formula	space group	system	method	remark	result
carbon	Fd-3m	pair made of oxygen at a substitutional site and oxygen at a substitutional site (O_C–O_C), most stable geometry for each charge state	DD-r2SCAN	-	relaxation volume (charge +1, Fermi level at the valence band top) 4.2 Å³; relaxation volume (charge +1, Fermi level at the conduction band bottom) 5.1 Å³; slope of the formation energy with tensile biaxial strain in the (001) plane (charge +1, Fermi level at the valence band top, minimum over orientations) -289 meV/%; slope of the formation energy with tensile biaxial strain in the (001) plane (charge +1, Fermi level at the valence band top, maximum over orientations) -84 meV/%; slope of the formation energy with tensile strain under uniaxial stress along [110] (charge +1, Fermi level at the valence band top, minimum over orientations) -169 meV/%; slope of the formation energy with tensile strain under uniaxial stress along [110] (charge +1, Fermi level at the valence band top, maximum over orientations) 85 meV/%
self-trapped hole center in the peroxide configuration (q = +2) in amorphous In-Ga-Zn oxide (1:1:2 cation ratio)	-	on atoms no more than a few Å from an O site at the VB top that originally had Zn–O bonds of 1.82 and 1.91 Å and one In–O bond of 2.14 Å	HSE06 (relaxed in HSE06)	a learned potential made the glass; not checked against measurements, and a related check on crystals missed; one site in one model	transition level below conduction band (+2/0) 1.82 eV; transition level above valence band (+2/0) 0.64 eV
gaseous AlBr2I	-	name: dibromoiodoaluminium	r2SCAN-D4//ωB97X-D3(BJ)	-	adiabatic ionization energy 9.63 eV
nickel monosilicide	Pnma	freestanding 0.77-nm-thick (100)-oriented thin film, 12 atomic layers, Si termination top and bottom, bulk-truncated d12(Si–Ni) = 0.87 Å, ordered H adatoms (5.4 nm⁻²) on the top face only, 300 K, I ∥ [001]	PBEsol on rescaled r2SCAN geometries	not checked against measurements	ballistic conductance per width (Fermi level shifted by -0.2 eV) 3.59 G₀/nm; ballistic conductance per width (Fermi level shifted by -0.1 eV) 3.75 G₀/nm; ballistic conductance per width (Fermi level shifted by +0.1 eV) 4.21 G₀/nm; ballistic conductance per width (Fermi level shifted by +0.2 eV) 2.93 G₀/nm
anatase TiO2	I41/amd	Al on Ti's site next to a vacancy of O, charge +2, spin 1/2, about C1 symmetry, nucleus: Al with 5 O at 1.77 to 1.86 Å, part of the defect, 5.69 Å from the atom with the most spin	DD-PBE0 on HSE06 geometries	the defect's images may have set the spin's place	quadrupole coupling eQVzz/h of ²⁷Al 7.29 MHz; net spin on the atom (in its Voronoi cell) 0.000 electrons
amorphous In-Ga-Zn oxide (In:Ga:Zn = 2:1:2)	-	O atom (bonded to 1 In and 3 Zn; 3.47 Å from the defect) at interstitial H (charge -1; as a hydroxyl; nearest metals Zn at 2.5 Å, In at 2.6 Å, Ga at 2.6 Å, Zn at 2.6 Å and Zn at 2.7 Å)	r2SCAN	such values missed their lab check; a learned potential made the glass; it may ionize in a larger cell; metals trap two of the electrons, and in HSE06 such forms are almost never as stable as charge +1	quadrupole coupling C_Q of ¹⁷O -2.67 MHz; field-gradient asymmetry η 0.79
Mo(110), with half a layer of O in threefold hollows (2×1)	-	O atom (in Cl3MoO; bonded to Mo) of reacted MoOCl4 (split into Cl3MoO (on Mo and O) and Cl (on Mo)), coverage 0.89 per nm²	r2SCAN on r2SCAN+rVV10 geometries	other products may be lower	Bader charge of O (ground state) -0.71 e; Bader charge of O (with the core hole, counting its charge) -0.53 e; adsorbate's gain of Bader electrons with the core hole (which overstates the charge transfer) 0.91
S_Mo defect 1.5 Å beneath the Si-terminated (110) surface of Mo3Si	-	off-site relaxation of S	BEEF-vdW on rescaled rev-vdW-DF2 geometries	the same calculation in rev-vdW-DF2 missed its lab check on pure metals	substitution energy (S taken from gaseous H2S minus H2, Mo returned to solid Mo) 0.66 eV; segregation energy (from the like site 4.1 Å deep, negative if this site is favored) -1.24 eV
gas-phase dissociative ionization e⁻ + YMe2(OH) → YMe(OH) + CH3⁺ + 2 e⁻	-	-	r2SCAN-D4//ωB97X-D3(BJ)	not checked against measurements	thermochemical threshold energy at 0 K 12.67 eV
saddle point for the gas-phase ZrF4 + SiH4 → Zr(SiH3)F3 + HF silylation reaction	-	on the singlet potential energy surface	ωB97X-D3(BJ)	-	magnitude of the imaginary frequency 393 cm-1; total Hirshfeld charge on the first reactant's atoms -0.05 e
N substituting for one Si atom at a depth of 1.9 Å in Si-terminated PtSi(011)	-	b < a < c setting, N relaxes off-site	rev-vdW-DF2	metastable, as a structure with a displaced host atom lies lower	height of N above the clean surface's top atoms 0.05 Å; displacement of N from the lattice site 2.15 Å; distance from N to the nearest Si 1.72 Å; distance from N to the nearest Pt 2.06 Å; Bader charge of N -1.26 e; largest displacement of a host atom 0.72 Å
tetragonal (P42/nmc) ZrO2 co-doped with Gd on 6.25% and Si on 3.12% of the cation sites, with compensating vacancies on 1.56% of the O sites	-	cell and ions relaxed to zero stress, single Zr29Gd2SiO63 SQS cell	r2SCAN+rVV10	not checked against measurements	shortest edge of the pseudocubic cell 5.104 Å; middle edge of the pseudocubic cell 5.104 Å; longest edge of the pseudocubic cell 5.172 Å
the reaction AlBrI3* → AlBrI2* + I* on Al-terminated Al3Ti(110)	-	-	rev-vdW-DF2	-	Al-I distance in the transition state (breaking bond) 4.33 Å; magnitude of the transition state's imaginary frequency (rigid slab) 16 cm-1; net Bader charge on the adsorbate in the transition state -0.76 e; zero-point correction to the forward barrier -0.01 eV
Hf0.5Zr0.5O2 (polar orthorhombic Pca2₁) doped with Ca on 3.12% of the cation sublattice and charge-balanced by vacancies on 1.56% of O sites	-	+3% biaxially strained (111) film, disorder represented by a single Zr16Hf15CaO63 SQS, concerted polarization flip via Pbcm as the oxygens pass between cations from one side of their plane to the other	r2SCAN+rVV10	this method missed its lab check; real films switch at far lower fields	intrinsic coercive field from the path's steepest slope (forward) 17.5 MV/cm; intrinsic coercive field from the path's steepest slope (backward) 17.0 MV/cm
CaSi2	R-3m	interstitial Si, in an open site, not as a dumbbell, lowest such form found	r2SCAN + dilute-defect thermodynamics with r2SCAN vibrations	not checked against measurements	log10 of the equilibrium concentration per lattice site at 400 °C (stoichiometric crystal) -16.1; log10 of the equilibrium concentration per lattice site at 400 °C (0.2 at.% excess Ca) -20.6; log10 of the equilibrium concentration per lattice site at 400 °C (0.2 at.% excess Si) -13.9
bare (-111)-oriented monoclinic HfO2 surface	-	ordered monolayer of the phosphonic acid C8H19O3P (R-PO(OH)2 → RPO3H* + H*, R = octyl, H* on a surface anion)	rev-vdW-DF2	not checked against measurements; a small difference, which magnifies errors; at one density or more, a proton has passed between the heads, so the equation gives their average form; at one density or more, protons moved, so the layer isn't quite the equation's product	reaction energy per added molecule (on going from 2.29 to 4.58 per nm², negative if favourable) -2.3 eV